Computed values

r²SCAN predicts that the (100) surface of B20 FeGe [P2_13] has a workfunction of 4.49 eV.
r2SCAN+rVV10 gives GeSiTe3 [P-31m] a crystal density of 5.51 g cm⁻³, a formation energy with respect to competing phases of 10 meV/atom, a crystal binding energy relative to isolated atoms of 3.33 eV per atom and a density of states at the Fermi energy of 0.46 per eV per atom.
r2SCAN+rVV10 gives the (11-1) surface of AgAlTeS [Cc] a specific surface energy of 0.54 J/m2.
r²SCAN predicts that Cr2 O9 Sc4 [P-3c1] (temperature: 300) has a four-phonon scattering fraction for heat-carrying modes at room temperature from the Boltzmann transport equation with r2SCAN of 3.3 % and a phonon MFP at 50% of cumulative κL at room temperature from the Boltzmann transport equation with r2SCAN of 69.6 nm.
first-order quasi-harmonic phonons in HSE06 (with r2SCAN's k-mesh correction) gives CaNdAl3O7 [Cmm2] a quasi-harmonic atomic volume at room temperature (HSE06) of 12.99 Å^3/atom and a proportion of the positive thermal expansion contribution cancelled by negative-Grüneisen phonons at room temperature in HSE06 of 1 %.
r²SCAN predicts that the (221) surface of cubic TlI has a specific surface energy of 0.15 J/m2.
derived from AMSET without the carriers' screening of phonons (r2SCAN's bands fitted to HSE06's, with spin-orbit coupling), and from the phonons' Boltzmann equation (r2SCAN+rVV10) gives S3 Sn1 Sr1 [Pnma] a ZT_max (p-type, T = 900 K, κph scaled from 300 K) of 0.49.
r2SCAN+rVV10 predicts that Cd2 Hg1 S3 [Cc] has a cell volume per atom of 25.2 Å^3/atom.
r²SCAN predicts that L21 Co2TiGe has a largest local moment of 1.20 μB, a spontaneous magnetization of 0.48 T, an unsigned degree of spin polarisation at EF of 100 % and a magnetic energy difference ΔE = E_other − EFM (lowest-energy other order) of 140 meV per magnetic atom. In the lab, it shows a saturation moment per atom of 0.485 μB (L2_1).
r2SCAN+D4 gives Y2C electride a bulk modulus B of 66 GPa.
r²SCAN predicts that Hf2InC MAX phase has a r2SCAN electron-phonon resistivity at room temperature in the lowest-resistivity direction of 9.14 μΩ cm.
r²SCAN predicts that Nb1 Tc1 Zr1 [I4mm] has a cell volume per atom of 17.9 Å^3/atom.